DFT results

With CCSD(T)//ωB97X-D3(BJ), we obtain for H atom elimination from SiH2F2 upon gas-phase electron capture to leave the SiHF2⁻ anion (remark: not checked against measurements) a thermodynamic energy threshold E_thr at 0 K of 2.41 eV.
With PBE0-D3(BJ)//ωB97X-D3(BJ), we obtain for the gas-phase dissociative electron attachment e⁻ + PCl2(OSiMe3) → PCl(OSiMe3)⁻ + Cl (remark: not checked against measurements) a thermodynamic energy threshold E_thr at 0 K of 2.62 eV.
Calculations on the gas-phase dissociative ionization e⁻ + BiMe → Bi⁺ + CH3 + 2 e⁻ with ωB97M-V//ωB97X-D3(BJ) (remark: not checked against measurements; an atom's spin-orbit lowering may be too small) yield a thermodynamic energy threshold E_thr at 0 K of 9.04 eV.
With B2GP-PLYP-D3(BJ)//ωB97X-D3(BJ), we obtain for the gas-phase dissociative ionization e⁻ + B(SiMe3)Cl2 → B(SiMe3)Cl⁺ + Cl + 2 e⁻ (remark: not checked against measurements) a thermodynamic energy threshold E_thr at 0 K of 11.30 eV.
Calculations on the gas-phase dissociative ionization e⁻ + WO2(OH) → WO(OH) + O⁺ + 2 e⁻ with PBE0-D3(BJ)//ωB97X-D3(BJ) (remark: not checked against measurements) yield a thermodynamic energy threshold E_thr at 0 K of 20.87 eV.
Calculations on the gas-phase dissociative ionization e⁻ + AlMe(O2CH) → AlMe + O2CH⁺ (rearranged) + 2 e⁻ with PBE0-D3(BJ)//ωB97X-D3(BJ) (remark: not checked against measurements) yield a thermodynamic energy threshold E_thr at 0 K of 11.82 eV.
Calculations on the gas-phase dissociative electron attachment e⁻ + Al(SiCl3)Cl2 → AlCl2 + SiCl3⁻ with r2SCAN-D4//ωB97X-D3(BJ) (remark: not checked against measurements) yield a thermodynamic energy threshold E_thr at 0 K of 0.04 eV.
With r2SCAN-D4//ωB97X-D3(BJ), we obtain for the formation of the loosely bound complex Ag(NH3)⁻ and a free Cl atom by DEA to AgCl(NH3) in the gas phase (remark: not checked against measurements) a thermodynamic energy threshold E_thr at 0 K of 3.09 eV.
Calculations on the gas-phase dissociative electron attachment e⁻ + GaH(OMe) → Ga(OMe) + H⁻ with CCSD(T)//ωB97X-D3(BJ) (remark: not checked against measurements) yield a thermodynamic energy threshold E_thr at 0 K of 0.29 eV.
Calculations on the gas-phase dissociative ionization e⁻ + Si(allyl)Me3 → Si(allyl)Me2 + CH3⁺ + 2 e⁻ with B2GP-PLYP-D3(BJ)//ωB97X-D3(BJ) (remark: not checked against measurements) yield a thermodynamic energy threshold E_thr at 0 K of 13.61 eV.
With r2SCAN-D4//ωB97X-D3(BJ), we obtain for the gas-phase dissociative ionization e⁻ + GeF → Ge⁺ + F + 2 e⁻ (remark: not checked against measurements) a thermodynamic energy threshold E_thr at 0 K of 13.28 eV.
Calculations on the gas-phase dissociative ionization e⁻ + IrCp(CO) → IrCp + CO⁺ + 2 e⁻ with ωB97M-V//ωB97X-D3(BJ) (remark: not checked against measurements; a ground state's spin is unsure) yield a thermodynamic energy threshold E_thr at 0 K of 16.96 eV.
With ωB97M-V//ωB97X-D3(BJ), we obtain for e + SbCl2(SH) → Cl + SbCl(SH)+ + 2e (dissociative ionization, gas phase) (remark: not checked against measurements) a thermodynamic energy threshold E_thr at 0 K of 11.13 eV.
Calculations on the gas-phase dissociative ionization e⁻ + FeO(OH)2 → Fe(OH)2⁺ + O + 2 e⁻ with ωB97M-V//ωB97X-D3(BJ) (remark: not checked against measurements; the double hybrid and the other functionals disagree) yield a thermodynamic energy threshold E_thr at 0 K of 11.65 eV.
Calculations on electron-attachment-induced dissociation of gaseous PtH into Pt⁻ and a neutral hydrogen atom with CCSD(T)//ωB97X-D3(BJ) (remark: not checked against measurements) yield a thermodynamic energy threshold E_thr at 0 K of 1.35 eV.
With ωB97M-V//ωB97X-D3(BJ), we obtain for e + HfCl4 → Cl + HfCl3+ + 2e (dissociative ionization, gas phase) (remark: not checked against measurements) a thermodynamic energy threshold E_thr at 0 K of 13.00 eV.